DFT results

Within DD-PBE0 on HSE06 geometries, the Va$_{Al}$–Hf$_{Al}$ pair in theta-Al$_2$O$_3$ (C2/m, #12) (charge +1, spin 3/2, on the Al site with 4 O at a mean 1.77 Å and the Al site with 4 O at a mean 1.77 Å, about Cs symmetry, nucleus: O with 2 Al at 1.80 to 1.89 Å, with the most spin, mean of 2 alike) (remark: the ground state is unsure) is found to have a ¹⁷O isotropic hyperfine coupling constant of -19.6 MHz, an anisotropic part b of the ¹⁷O hyperfine interaction (A∥ = a$_{iso}$ + 2b) of -43.7 MHz, a ¹⁷O quadrupolar coupling constant C$_Q$ of -14.8 MHz and a ∫(ρ↑ − ρ↓) dV over the atom's Voronoi cell of 0.866 electrons. Mg on Hf's site next to S on O's site in monoclinic HfO2 (P21/c) (charge +1, spin 1/2, on the O site with 3 Hf at a mean 2.08 Å, about C1 symmetry, nucleus: O with 4 Hf at 2.12 to 2.37 Å, 3.14 Å from the atom with the most spin) was studied in DD-PBE0 on HSE06 geometries (remark: this charge is never the stable one), where its ¹⁷O isotropic hyperfine coupling constant equals -5.81 MHz, its anisotropic part b of the ¹⁷O hyperfine interaction (A∥ = a$_{iso}$ + 2b) equals -4.14 MHz, its ¹⁷O quadrupolar coupling constant C$_Q$ equals -1.03 MHz and its ∫(ρ↑ − ρ↓) dV over the atom's Voronoi cell equals 0.029 electrons. Within r2SCAN on HSE06 geometries, the Sr$_{La}$–F$_{O}$ pair in hexagonal La$_2$O$_3$ (charge +1, spin 1/2, on the O site with 6 La at a mean 2.73 Å, about C1 symmetry, nucleus: O with 3 La at 2.34 to 2.49 Å and 1 Sr at 2.43 Å, 3.06 Å from the atom with the most spin) (remark: a lower, rearranged state exists; in a test radical the isotropic part was over 25% off the all-electron value) is found to have a ¹⁷O isotropic hyperfine coupling constant of -11.0 MHz and an anisotropic part b of the ¹⁷O hyperfine interaction (A∥ = a$_{iso}$ + 2b) of -13.5 MHz. A Ti$_{Hf}$ center in HfSiO$_4$ (I4$_1$/amd, #141) (charge +1, spin 1/2, about C1 symmetry, nucleus: O with 1 Si at 1.61 Å and 2 Hf at 2.11 to 2.26 Å, 2.62 Å from the atom with the most spin) was studied in DD-PBE0 on HSE06 geometries, where its ¹⁷O isotropic hyperfine coupling constant equals -1.63 MHz, its anisotropic part b of the ¹⁷O hyperfine interaction (A∥ = a$_{iso}$ + 2b) equals -5.56 MHz, its ¹⁷O quadrupolar coupling constant C$_Q$ equals -2.60 MHz and its ∫(ρ↑ − ρ↓) dV over the atom's Voronoi cell equals 0.029 electrons.